Computed values

Compound  Space group  Theory  Result  measured
TaSn2  No. 70  PBEsol  ρ_calc 10.60 g cm⁻³; E_hull (compound itself excluded from the hull) -41 meV/atom; total DOS at the Fermi energy 0.54 per eV per atom  -
Cr7Tc  R-3m  r2SCAN  ρ_calc 7.43 g cm⁻³; E_hull (compound itself excluded from the hull) 44 meV/atom; atomization energy per atom 3.79 eV atom⁻¹; total DOS at the Fermi energy 0.39 per eV per atom  -
PbGa4O7  No. 31  r2SCAN  ρ_calc 5.71 g cm⁻³; E_hull (compound itself excluded from the hull) 45 meV/atom; atomization energy per atom 4.74 eV atom⁻¹  -
Mg3Zn11  No. 71  r2SCAN  ρ_calc 5.93 g cm⁻³; E_hull (compound itself excluded from the hull) 60 meV/atom; atomization energy per atom 1.57 eV atom⁻¹; total DOS at the Fermi energy 0.26 per eV per atom  -
Ta2W2O11  R-3m  r2SCAN+rVV10  ρ_calc 6.53 g cm⁻³; E_hull (compound itself excluded from the hull) 60 meV/atom; atomization energy per atom 6.93 eV atom⁻¹  -
MgSnAsP  No. 9  r2SCAN+rVV10  ρ_calc 3.97 g cm⁻³; atomization energy per atom 3.37 eV atom⁻¹  -
Zr7GeV16O56  R-3  r2SCAN  ρ_calc 2.97 g cm⁻³; E_hull (compound itself excluded from the hull) 4 meV/atom; atomization energy per atom 6.28 eV atom⁻¹  -
La2Zn6Ge3  P-62m  r2SCAN  ρ_calc 6.99 g cm⁻³; E_hull (compound itself excluded from the hull) -18 meV/atom; atomization energy per atom 3.09 eV atom⁻¹; total DOS at the Fermi energy 0.10 per eV per atom  -
Nd2TeS2  No. 164  HSE06+D3  ρ_calc 5.78 g cm⁻³; E_hull (compound itself excluded from the hull) 27 meV/atom  -
BiInSe3  R3m  vdW-DF-cx  ρ_calc 7.00 g cm⁻³; E_hull (compound itself excluded from the hull) -6 meV/atom  -
SrZrO3  No. 63  r2SCAN  ρ_calc 5.41 g cm⁻³; E_hull (compound itself excluded from the hull) 7 meV/atom; atomization energy per atom 6.77 eV atom⁻¹  SrZrO3 (perovskite, Pnma): density 5.458 g/cm³ (from unit-cell volume)
CuAlSeS  I212121  r2SCAN  ρ_calc 4.21 g cm⁻³; E_hull (compound itself excluded from the hull) 9 meV/atom; atomization energy per atom 4.10 eV atom⁻¹  -
In2Te  No. 164  r2SCAN  ρ_calc 6.35 g cm⁻³; E_hull (compound itself excluded from the hull) 39 meV/atom; atomization energy per atom 2.64 eV atom⁻¹; total DOS at the Fermi energy 0.29 per eV per atom  In2Te (phase not stated): density 6.47 g/cm³
Hf4ON  No. 14  r2SCAN+rVV10  ρ_calc 13.61 g cm⁻³; E_hull (compound itself excluded from the hull) 28 meV/atom; atomization energy per atom 7.40 eV atom⁻¹; total DOS at the Fermi energy 0.43 per eV per atom  -
Ba6Mg23  No. 225  r2SCAN  ρ_calc 2.62 g cm⁻³; E_hull (compound itself excluded from the hull) -4 meV/atom; atomization energy per atom 1.86 eV atom⁻¹; total DOS at the Fermi energy 0.63 per eV per atom  -
Ti16Si31As  No. 5  r2SCAN  ρ_calc 4.23 g cm⁻³; E_hull (compound itself excluded from the hull) 31 meV/atom; atomization energy per atom 5.16 eV atom⁻¹; total DOS at the Fermi energy 0.33 per eV per atom  -